First-principles data

rhombohedral perovskite lanthanum aluminate, substitutional Cu impurity at the Al site, spin magnetic moments of 2 and 1 μB in charge states 0 and -1, respectively; r²SCAN (remark: such energies were too low in their lab check); vertical emission energy if radiative (electron capture at charge 0) 1.66 eV; vertical photoionization energy (electron release from charge -1) 3.54 eV; vertical emission energy if radiative (hole capture at charge -1) 0.85 eV; vertical photoionization energy (hole release from charge 0) 2.73 eV
wurtzite aluminum nitride (P6$_3$mc), substitutional Na impurity at the Al site, spin magnetic moments of 1 and 0 μB in charge states -1 and -2, respectively; r²SCAN (remark: such energies were too low in their lab check); vertical emission energy if radiative (electron capture at charge -1) 2.91 eV; vertical photoionization energy (electron release from charge -2) 3.91 eV; vertical emission energy if radiative (hole capture at charge -2) 1.00 eV; vertical photoionization energy (hole release from charge -1) 2.00 eV
bixbyite In2O3 (Ia-3), Y on In's site, on the In site with 6 O neighbours at a mean 2.19 Å, net spin 1 μB at charge +1 and 0 μB at charge 0; DD-r2SCAN (remark: such values missed their lab check); vertical emission energy if radiative (electron capture at charge +1) 1.55 eV
baddeleyite (zirconia), substitutional Au impurity at the Zr site, spin magnetic moments of 0 and 1 μB in charge states -1 and -2, respectively; r²SCAN (remark: the host also self-traps holes; such energies were too low in their lab check); vertical emission energy if radiative (hole capture at charge -2) 1.49 eV; vertical photoionization energy (hole release from charge -1) 3.80 eV
rutile GeO2 (P42/mnm), vanadium (V, which isn't a vacancy) on Ge's site, net spin 0 μB at charge +1 and 1 μB at charge 0; DD-r2SCAN (remark: such values missed their lab check); vertical emission energy if radiative (electron capture at charge +1) 2.79 eV; vertical photoionization energy (electron release from charge 0) 4.86 eV; vertical emission energy if radiative (hole capture at charge 0) 0.14 eV; vertical photoionization energy (hole release from charge +1) 2.21 eV
cubic indium phosphide (F$\bar{4}$3m), interstitial In, spin magnetic moments of 0 and 1 μB in charge states +3 and +2, respectively; DD-r2SCAN (remark: such values missed their lab check); vertical emission energy if radiative (electron capture at charge +3) 0.67 eV; vertical photoionization energy (electron release from charge +2) 1.02 eV; vertical emission energy if radiative (hole capture at charge +2) 0.46 eV; vertical photoionization energy (hole release from charge +3) 0.81 eV
wurtzite gallium nitride (P6$_3$mc), defect pair of a vacant N site and a substitutional Zn impurity at the Ga site, spin magnetic moments of 1 and 0 μB in charge states +1 and 0, respectively; HSE06 (remark: one charge is never the lowest (negative U); such energies were too low in their lab check); vertical emission energy if radiative (electron capture at charge +1) 1.40 eV; vertical photoionization energy (electron release from charge 0) 3.20 eV; vertical photoionization energy (hole release from charge +1) 1.81 eV
β-gallium oxide, defect pair of a vacant Ga site and a substitutional Zr impurity at the Ga site, 4-fold O-coordinated Ga site (mean distance 1.84 Å) and 4-fold O-coordinated Ga site (mean distance 1.84 Å), total magnetic moment 1 μB for q = -1 and 0 μB for q = -2, metastable configuration for q = -1; HISS (remark: it has rearranged away from the named sites; one charge is never the lowest (negative U); the host also self-traps holes; such values missed their lab check); vertical emission energy if radiative (hole capture at charge -2) 0.70 eV; vertical photoionization energy (hole release from charge -1) 3.66 eV
monoclinic hafnium oxide, defect pair of H in an interstitial position and a vacant O site, O site type: 3 × Hf at mean 2.08 Å, spin polarization 1 μB at q = +2 and 0 μB at q = +1, metastable minimum used for q = +1; HSE06 (remark: one charge is never the lowest (negative U); the pair isn't bound at some charges; the host also self-traps holes; such energies were too low in their lab check); vertical emission energy if radiative (hole capture at charge +1) 2.91 eV; vertical photoionization energy (hole release from charge +2) 4.99 eV
cassiterite (tin dioxide), substitutional C impurity at the O site, spin magnetic moments of 0 and 1 μB in charge states 0 and -1, respectively; HISS (remark: one charge is never the lowest (negative U); a lower electronic state was found; such values missed their lab check); vertical emission energy if radiative (electron capture at charge 0) 0.38 eV; vertical photoionization energy (electron release from charge -1) 2.19 eV; vertical emission energy if radiative (hole capture at charge -1) 1.86 eV; vertical photoionization energy (hole release from charge 0) 3.67 eV
4H-silicon carbide (P6$_3$mc), defect pair of H in an interstitial position and a substitutional As impurity at the Si site, at the k site of the Si sublattice, magnetization 1 μB (charge state +1) and 0 μB (charge state 0), metastable geometry in charge state +1; DD-r2SCAN (remark: one charge is never the lowest (negative U); such values missed their lab check); vertical emission energy if radiative (electron capture at charge +1) 2.06 eV; vertical photoionization energy (electron release from charge 0) 3.28 eV; vertical emission energy if radiative (hole capture at charge 0) 0.22 eV; vertical photoionization energy (hole release from charge +1) 1.44 eV
HfZrO4 (Pc), Au on Hf's site, net spin 0 μB at charge -3 and 1 μB at charge -4; HISS (remark: it has rearranged away from the named sites; one charge is never the lowest (negative U); the host also self-traps holes; such values missed their lab check); vertical emission energy if radiative (hole capture at charge -4) 4.35 eV
anatase titanium dioxide, substitutional Bi impurity at the Ti site, spin magnetic moments of 1 and 0 μB in charge states 0 and -1, respectively; DD-r2SCAN (remark: one charge is never the lowest (negative U); such values missed their lab check); vertical emission energy if radiative (electron capture at charge 0) 0.52 eV; vertical photoionization energy (electron release from charge -1) 2.35 eV
sapphire (alumina), substitutional Be impurity at the Al site, spin magnetic moments of 2 and 1 μB in charge states +1 and 0, respectively; DD-r2SCAN (remark: such values missed their lab check); vertical emission energy if radiative (electron capture at charge +1) 6.64 eV; vertical photoionization energy (electron release from charge 0) 9.77 eV; vertical emission energy if radiative (hole capture at charge 0) 0.38 eV; vertical photoionization energy (hole release from charge +1) 3.51 eV
c-boron nitride, interstitial B, spin magnetic moments of 0 and 1 μB in charge states +1 and 0, respectively, metastable in charge state +1; HISS (remark: such values missed their lab check); vertical emission energy if radiative (electron capture at charge +1) 0.84 eV; vertical photoionization energy (electron release from charge 0) 4.73 eV; vertical emission energy if radiative (hole capture at charge 0) 1.92 eV; vertical photoionization energy (hole release from charge +1) 5.81 eV
α-quartz SiO2 (P3221), B on Si's site next to Ge on Si's site, net spin 1 μB at charge 0 and 0 μB at charge -1; HSE06 (remark: such energies were too low in their lab check); vertical emission energy if radiative (electron capture at charge 0) 3.57 eV; vertical photoionization energy (electron release from charge -1) 6.96 eV; vertical emission energy if radiative (hole capture at charge -1) 0.86 eV; vertical photoionization energy (hole release from charge 0) 4.25 eV
beta-silicon nitride, substitutional C impurity at the Si site, spin magnetic moments of 0 and 1 μB in charge states 0 and -1, respectively; DD-r2SCAN (remark: one charge is never the lowest (negative U); such values missed their lab check); vertical emission energy if radiative (electron capture at charge 0) 0.29 eV; vertical photoionization energy (electron release from charge -1) 3.97 eV; vertical emission energy if radiative (hole capture at charge -1) 2.98 eV; vertical photoionization energy (hole release from charge 0) 6.66 eV
B3 aluminum arsenide, vacant Al site, spin magnetic moments of 2 and 1 μB in charge states -1 and -2, respectively; r²SCAN (remark: the spin is unsure; such energies were too low in their lab check); vertical emission energy if radiative (electron capture at charge -1) 0.74 eV; vertical photoionization energy (electron release from charge -2) 1.12 eV; vertical emission energy if radiative (hole capture at charge -2) 0.69 eV; vertical photoionization energy (hole release from charge -1) 1.07 eV
gallium antimonide-I, substitutional Cr impurity at the Ga site, spin magnetic moments of 3 and 4 μB in charge states 0 and -1, respectively; HSE06 (remark: may be a broken-symmetry spin state; such energies were too low in their lab check); vertical emission energy if radiative (electron capture at charge 0) 0.44 eV; vertical photoionization energy (electron release from charge -1) 0.62 eV; vertical emission energy if radiative (hole capture at charge -1) 0.15 eV; vertical photoionization energy (hole release from charge 0) 0.32 eV
C (carbon) (Fd$\bar{3}$m), substitutional Pt impurity, spin magnetic moments of 0 and 1 μB in charge states 0 and -1, respectively, metastable in charge state -1; DD-r2SCAN (remark: the spin is unsure; such values missed their lab check); vertical emission energy if radiative (electron capture at charge 0) 1.34 eV; vertical photoionization energy (electron release from charge -1) 1.66 eV; vertical emission energy if radiative (hole capture at charge -1) 3.92 eV; vertical photoionization energy (hole release from charge 0) 4.24 eV
C-type yttrium oxide, substitutional Fe impurity at the Y site, yttrium site having 6 oxygen neighbours, mean distance 2.28 Å, excess of spin-up over spin-down worth 5 μB at charge 0 and 4 μB at charge -1; HSE06 (remark: the host also self-traps holes; such energies were too low in their lab check); vertical emission energy if radiative (hole capture at charge -1) 2.06 eV; vertical photoionization energy (hole release from charge 0) 4.52 eV
wurtzite ZnO (P63mc), Os on Zn's site, net spin 1 μB at charge +3 and 0 μB at charge +2; HISS (remark: such values missed their lab check); vertical emission energy if radiative (electron capture at charge +3) 1.18 eV; vertical photoionization energy (electron release from charge +2) 3.08 eV; vertical emission energy if radiative (hole capture at charge +2) 0.38 eV; vertical photoionization energy (hole release from charge +3) 2.28 eV
InGaZnO4 (P2/m), Sn on In's site next to W on In's site, with its cations ordered, on the In site with 6 O neighbours at a mean 2.19 Å and the In site with 6 O neighbours at a mean 2.19 Å, net spin 1 μB at charge +3 and 2 μB at charge +2, in a metastable form at charge +3; DD-r2SCAN (remark: the pair isn't bound at some charges; such values missed their lab check); vertical emission energy if radiative (electron capture at charge +3) 0.33 eV; vertical photoionization energy (electron release from charge +2) 2.47 eV; vertical emission energy if radiative (hole capture at charge +2) 1.61 eV; vertical photoionization energy (hole release from charge +3) 3.75 eV
zinc blende boron arsenide, substitutional Cr impurity at the B site, spin magnetic moments of 2 and 3 μB in charge states +1 and 0, respectively; r²SCAN (remark: may be a broken-symmetry spin state; such energies were too low in their lab check); vertical emission energy if radiative (electron capture at charge +1) 0.90 eV; vertical photoionization energy (electron release from charge 0) 1.27 eV; vertical emission energy if radiative (hole capture at charge 0) 0.11 eV; vertical photoionization energy (hole release from charge +1) 0.47 eV